Computed values

[HSEsol] HfNi2B2 (I4/mmm), (100) surface, 10.2 Å film: computed band gap Eg = 0.00 eV